At the DFT-r2SCAN level, Y₁₁NbF₃₆ (space group P1, triclinic) (remark: the magnetic order is undecided) shows a net magnetic moment of 0.04 μB/atom. According to DFT-r2SCAN, YZrMn₄Ge₄ (space group P4/mmm, tetragonal) has a net magnetic moment of 0.00 μB/atom. According to DFT-r2SCAN, Cd₃Se₂S (space group Cc, monoclinic) has a net magnetic moment of 0.00 μB/atom. According to DFT-HSE06, Li2Mn(CO3)2 (space group Fdd2) has a net magnetic moment of 0.00 μB/atom. According to HSE06+D3, Mg4ZnO5 (space group I4/m) has a net magnetic moment of 0.00 μB/atom. At the r2SCAN+rVV10 level, CaAl2Si2-type BaMg₂As₂ shows a net magnetic moment of 0.00 μB/atom. According to DFT-r2SCAN, CsGaP (space group Immm, orthorhombic) has a net magnetic moment of 0.00 μB/atom. According to DFT-r2SCAN, KBeAsO₄ (space group I4̄, tetragonal) has a net magnetic moment of 0.00 μB/atom. According to OFR2, Hf₂CN (space group R3̄m, rhombohedral) has a net magnetic moment of 0.00 μB/atom. At the r2SCAN+rVV10 level, ordered CdTe₀.₂Se₀.₈ (space group R3m, rhombohedral) shows a net magnetic moment of 0.00 μB/atom. At the DFT-r2SCAN level, Zn₇Pt(O₂)₈ (space group R3̄, rhombohedral) shows a net magnetic moment of 0.00 μB/atom. According to r2SCANh, Sr₂₄W₇MoO₄₈ (space group P1̄, triclinic) has a net magnetic moment of 0.00 μB/atom.